{"formula": "monoclinic NaAu4Ga2", "sg": "No. 14", "xc": "r²SCAN", "C_abs/V of a small sphere in water (400–700 nm) [μm²/μm³]": 16, "C_abs/V of a small sphere in water (700–1350 nm) [μm²/μm³]": 3.5}
{"formula": "CsTaBr6", "sg": "F-43m", "xc": "r2SCAN+rVV10 shifted to the HSE06 gap", "zero-frequency electronic refractive index": 2.01, "clamped-ion dielectric permittivity ε(∞)": 4.03, "refractive index n (λ = 589 nm)": 2.15, "Abbe number Vd": 7.5, "direct absorption onset at α = 1 μm⁻¹ [eV]": 3.00, "calculated onset energy in excess of the band gap Eg [eV]": 0.15}
{"formula": "monoclinic Al2Te2O7", "sg": "No. 15", "xc": "r²SCAN", "hole mass along an axis tilted 16° from [10−1] [m_0]": 0.44, "hole mass along an axis tilted 9° from [101] [m_0]": 8.5, "hole effective mass along the b axis [m_0]": 21}
{"formula": "cubic Ca6YSe8", "sg": "No. 225", "xc": "r2SCAN+rVV10", "real relative permittivity (n² − k²) at 633 nm": 4.1, "imaginary dielectric function ε2(633 nm)": 0.05}